DFT results

bare copper(111), reaction [C6H5N]H* + SiH2(NEt2)2 → [C6H5N]SiH2(NEt2)* + HNEt2 (SiH2(NEt2)2 = bis(diethylamino)silane) at a full inhibitor layer of aniline (bound by aniline → C6H6N* + ½ H2; 5.4 per nm²), less one molecule per cell,, 1.48 nm² supercell, gas pressure 10 Pa; transition-state theory on optB88-vdW//r2SCAN+rVV10 (remark: not checked against measurements; a higher saddle may lie on the way; an unconfirmed saddle; with estimated vibrations); log10 of the rate constant from the adsorbed state in s⁻¹ at 250 °C: -11.3
amorphous HfO₂ film surface with an areal OH density of 6.7/nm², reaction [C6H6N]* + Hf(OiPr)4 → OiPr* + [C6H6N]Hf(OiPr)3 (Hf(OiPr)4 = tetraisopropoxohafnium) at a full inhibitor layer of aniline (bound by aniline + OH* → C6H6N* + H2O; 4.2 per nm²), less one molecule per cell,, 1.19 nm² periodic slab model; rev-vdW-DF2//r2SCAN+rVV10 (remark: not checked against measurements; in the adsorbed product the ligand only bridges to the surface; one patch of a glass that a learned potential made); E(adsorbed products) − E(separated reactants): -0.40 eV
amorphous SiO₂ film surface with an areal OH density of 4.1/nm², reaction O-H* + AlHMe2 → O-AlHMe* + CH4 (AlHMe2 = hydridodimethylaluminium), 1.45 nm² supercell, gas pressure 10 Pa; transition-state theory on ωB97M-V//r2SCAN+rVV10 (remark: r2SCAN+rVV10 missed its lab check on sticking probabilities; one patch of a glass that a learned potential made; the slab has a lower form); activation energy of the reaction from the adsorbed state, from the local Arrhenius slope at 250 °C: 0.42 eV; log10 of the rate constant from the adsorbed state in s⁻¹ at 250 °C: 8.4; common logarithm of the rate coefficient for the reverse process (per second) at 250 °C: -1.1; log10 of the reactive uptake coefficient at 250 °C: 0.0
clean TiN(100), reaction [C3H7O]* + MoO2Cl2 → Cl* + [C3H7O]MoO2Cl at a full inhibitor layer of isopropanol (bound by iPrOH → C3H7O* + ½ H2; 5.0 per nm²), 1.78 nm² supercell, gas pressure 10 Pa; transition-state theory on rev-vdW-DF2//r2SCAN+rVV10 (remark: not checked against measurements; from a constrained structure, not a true saddle; in the adsorbed product the ligand only bridges to the surface; its electronic state is in doubt; the adsorbed precursor is ionized, so this holds only at about one per cell; the products lie above the transition state; the top may be a constrained point on the way into the layer; with estimated vibrations); log10(r_net / s⁻¹) per site at 250 °C, competing reactions neglected: -8.2; log10(r_net / s⁻¹) per site at 400 °C, competing reactions neglected: -6.8; log10(r_net / s⁻¹) per site at 550 °C, competing reactions neglected: -5.9
bare tungsten(110), tricarbonyl(trimethylenemethane)ruthenium adsorbed on a full inhibitor layer of butanal (bound by butanal → C4H7O* + ½ H2; 4.0 per nm²), less one molecule per cell,, 1.48 nm² supercell, gas pressure 10 Pa; transition-state theory on rev-vdW-DF2//r2SCAN+rVV10 (remark: not checked against measurements; it binds more strongly between the inhibitors; with estimated vibrations); log10 of the fractional coverage of physisorbed or chemisorbed intact molecules in equilibrium with the gas at 250 °C, not counting reactions: -6.9
bare ruthenium(0001), reaction Ni(dmap)2 → Ni(dmap)* + dmap* (Ni(dmap)2 = bis(1-dimethylamino-2-propoxo)nickel), 1.57 nm² periodic slab model; optB88-vdW//r2SCAN+rVV10 (remark: not checked against measurements); annealed-surface reaction energy, separated reactants to adsorbed products: -3.61 eV